Computed values

Within vdW-DF-C09, a (001)-oriented CaCrO₃ surface (Pnma) (5.2 Å slab) (remark: not the ground state) is found to have an electron work function of 4.38 eV.
a (112̄0)-oriented Al₃As₃GaSb surface (P3m1) (10.2 Å slab) was studied in HISS, where its calculated bandgap energy equals 1.89 eV.
a (100)-oriented Co₃Mn₄Rh surface (I4/mmm) (8.1 Å slab) was studied in PBEsol, where its E_surf equals 2.61 J/m².
Cd replacing Ti in C54-Si₂Ti (1 out of 12) was studied in r2SCAN-L, where its DOS within ~0.4 eV of EF equals 0.369 states/eV per atom.